Simulation summary

Within HSE06 hybrid DFT, N on O's site next to interstitial Li in monoclinic HfO2 in P21/c (charge -1, spin 1/2, on the O site with 4 Hf at a mean 2.20 Å, about C1 symmetry, nucleus: Hf with 6 O at 2.07 to 2.30 Å, 1 N at 2.16 Å and 1 Li at 2.68 Å, 3.34 Å from the atom with the most spin) (remark: hardly checked against measurements for such a metal; this charge is never the stable one; the orbital term is left out, and may be large; the isotropic part lacks core polarization) is found to have a hafnium-177 hyperfine interaction tensor eigenvalue closest to zero of -0.49 MHz, a hafnium-177 hyperfine interaction tensor eigenvalue with the middle absolute value of -14.2 MHz and a ¹⁷⁷Hf principal hyperfine coupling constant (largest in magnitude) of -15.3 MHz. Within HSE06 hybrid DFT, a defect pair of a substitutional Si impurity at the Hf site and a substitutional Ta impurity at the Hf site in HZO in Pc, no. 7 (polar orthorhombic phase, Hf and Zr in alternate (001) planes, charge 0, spin 1/2, about C1 symmetry, nucleus: Hf with 7 O at 2.03 to 2.29 Å, 3.74 Å from the atom with the most spin) (remark: hardly checked against measurements for such a metal; this charge is never the stable one; the isotropic part lacks core polarization) is found to have a hafnium-177 hyperfine interaction tensor eigenvalue closest to zero of 1.38 MHz, a hafnium-177 hyperfine interaction tensor eigenvalue with the middle absolute value of 1.61 MHz and a ¹⁷⁷Hf principal hyperfine coupling constant (largest in magnitude) of 2.65 MHz.